Calculated properties

Q: What does HSE06 on r2SCAN geometries give for an O atom (neighbours Ga at 1.89 Å (which has 4 O), Zn at 1.97 Å (4 O), Zn at 2.01 Å (4 O), In at 2.25 Å (6 O); 3.89 Å from the defect) at an O vacancy (charge +2; the missing O was bonded to 1 In, 1 Ga and 1 Zn; nearest metals Zn at 2.7 Å, Zn at 2.7 Å, Ga at 2.8 Å, In at 3.1 Å and Ga at 3.6 Å) in amorphous oxide with a metal composition of In:Ga:Zn = 2:1:2 (remark: such values missed their lab check; a learned potential made the glass; includes a lasting rearrangement of the glass; the sign means little, as η is near 1)?
A: The quadrupole coupling C_Q of ¹⁷O is -1.79 MHz and the field-gradient asymmetry η is 0.91.

Task: estimate the r²SCAN result for an O atom (bonded to 3 Ga; 3.14 Å from the defect) at an O vacancy (charge +2; the missing O was bonded to 1 In and 2 Ga; nearest metals Ga at 2.5 Å, In at 2.7 Å, In at 3.4 Å, Ga at 3.6 Å and Ga at 3.7 Å) in amorphous indium gallium oxide with an atomic In:Ga ratio of 1:5 (remark: such values missed their lab check; a learned potential made the glass; includes a lasting rearrangement of the glass).
Answer: quadrupole coupling C_Q of ¹⁷O 6.25 MHz and field-gradient asymmetry η 0.14

Q: What does LAK on r2SCAN geometries give for an O atom (bonded to 1 In and 2 Ga; to 2 In and 2 Ga without the defect; 3.14 Å from the defect) at an O vacancy holding one H (charge +1; as H on metal; the missing O was bonded to 3 In; nearest metals In at 2.0 Å, In at 2.1 Å, In at 2.4 Å, Ga at 3.1 Å and Zn at 3.3 Å) in amorphous oxide with a metal composition of In:Ga:Zn = 2:3:1 (remark: such values missed their lab check; a learned potential made the glass)?
A: The quadrupole coupling C_Q of ¹⁷O is 4.61 MHz.

Task: estimate the HSE06 on r2SCAN geometries result for an O atom (neighbours Ga at 1.86 Å (which has 4 O), Ga at 1.89 Å (4 O), Ga at 1.98 Å (4 O); 1.81 Å from the defect) at an O vacancy (charge +2; the missing O was bonded to 3 Ga; nearest metals Ga at 1.8 Å, Ga at 2.4 Å, Ga at 2.6 Å, Ga at 2.9 Å and Ga at 3.3 Å) in amorphous gallium zinc oxide with an atomic Ga:Zn ratio of 5:1 (remark: such values missed their lab check; a learned potential made the glass; includes a lasting rearrangement of the glass).
Answer: quadrupole coupling C_Q of ¹⁷O 5.96 MHz and field-gradient asymmetry η 0.38

Q: What does r²SCAN give for an O atom (bonded to 3 In; 2.70 Å from the defect) at an O vacancy (charge +2; the missing O was bonded to 3 In; nearest metals In at 2.3 Å, In at 2.4 Å, In at 2.4 Å, In at 3.2 Å and In at 3.5 Å) in amorphous indium zinc oxide with an atomic In:Zn ratio of 5:1 (remark: such values missed their lab check; a learned potential made the glass)?
A: The quadrupole coupling C_Q of ¹⁷O is -2.84 MHz and the field-gradient asymmetry η is 0.63.

Q: What does HSE06 on r2SCAN geometries give for an O atom (bonded to 1 In, 1 Ga and 1 Zn at 1.81 to 2.11 Å) (the higher in coupling of 2 such) in amorphous oxide with a metal composition of In:Ga:Zn = 1:2:1 (defect-free quenched configuration #7) (remark: such values missed their lab check; a learned potential made the glass)?
A: The quadrupole coupling C_Q of ¹⁷O is 5.41 MHz.

Task: estimate the LAK on r2SCAN geometries result for an O atom (bonded to 2 Ga and 2 Zn; 3.51 Å from the defect) at an O vacancy (charge +2; the missing O was bonded to 1 In, 1 Ga and 1 Zn; nearest metals Zn at 1.9 Å, In at 2.2 Å, Zn at 2.5 Å, Ga at 3.1 Å and Zn at 3.4 Å) in amorphous InGaZnO4 generated with a cooling rate of 270 K/ps (remark: such values missed their lab check; a learned potential made the glass; includes a lasting rearrangement of the glass).
Answer: quadrupole coupling C_Q of ¹⁷O -2.57 MHz

Q: What does LAK on r2SCAN geometries give for an O atom (bonded to 3 Ga; 3.40 Å from the defect) at an O vacancy holding one H (charge -1; as H on metal; the missing O was bonded to 3 Ga; nearest metals Ga at 1.9 Å, Ga at 1.9 Å, Ga at 2.0 Å, Ga at 2.6 Å and Ga at 3.2 Å) in a-Ga2O3 (remark: such values missed their lab check; a learned potential made the glass; metals trap two of the electrons)?
A: The quadrupole coupling C_Q of ¹⁷O is 4.73 MHz.

Task: estimate the HSE06 on r2SCAN geometries result for an O atom (bonded to 1 In and 2 Zn; to 2 In and 2 Zn without the defect; 3.75 Å from the defect) at interstitial H (charge -1; as a hydroxyl; nearest metals Zn at 2.4 Å, Zn at 2.4 Å, In at 2.6 Å, In at 2.7 Å and Ga at 3.1 Å) in amorphous oxide with a metal composition of In:Ga:Zn = 5:1:6 (remark: such values missed their lab check; a learned potential made the glass; it may ionize in a larger cell; metals trap two of the electrons, and in HSE06 such forms are almost never as stable as charge +1).
Answer: quadrupole coupling C_Q of ¹⁷O 4.59 MHz

Task: estimate the HSE06 on r2SCAN geometries result for an O atom (bonded to 4 Zn at 1.87 to 2.05 Å) in amorphous gallium zinc oxide with an atomic Ga:Zn ratio of 1:5 (defect-free quenched configuration #7) (remark: such values missed their lab check; a learned potential made the glass).
Answer: quadrupole coupling C_Q of ¹⁷O 2.76 MHz

Task: estimate the r²SCAN result for an O atom (bonded to 3 Ga; 3.80 Å from the defect) at interstitial H (charge -1; as a hydroxyl; nearest metals Zn at 2.3 Å, Ga at 2.4 Å, Zn at 2.9 Å, Ga at 2.9 Å and Ga at 3.1 Å) in amorphous gallium zinc oxide with an atomic Ga:Zn ratio of 2:1 (remark: such values missed their lab check; a learned potential made the glass; metals trap two of the electrons; includes a lasting rearrangement of the glass).
Answer: quadrupole coupling C_Q of ¹⁷O 5.94 MHz and field-gradient asymmetry η 0.36

Q: What does HSE06 on r2SCAN geometries give for an O atom (bonded to 2 In and 2 Zn; 3.24 Å from the defect) at interstitial H (charge +1; as a hydroxyl; nearest metals Zn at 2.3 Å, Zn at 2.5 Å, Zn at 2.8 Å, Ga at 3.1 Å and Zn at 3.1 Å) in amorphous oxide with a metal composition of In:Ga:Zn = 3:1:2 (remark: such values missed their lab check; a learned potential made the glass; the sign means little, as η is near 1)?
A: The quadrupole coupling C_Q of ¹⁷O is -1.81 MHz.